Computed values

formula & system & method & C-H bond distance [Å] & interatomic distance between bonded C atoms [Å] & perpendicular height above the outermost heavy atom of the adsorbate-free substrate [Å] \\
\hline
α-cristobalite SiO$_{2}$(101) slab with single (Q3) silanols at a coverage of 4.9 nm⁻² & C atom (in a molecule with no bond to the surface; bonded to 3 H and C; one of 3 alike) of intact adsorbed AsEt3, adsorbed at a surface density of 0.61 × 10¹⁴ per cm² & r2SCAN+rVV10 & 1.09 & 1.52 & 1.7 \\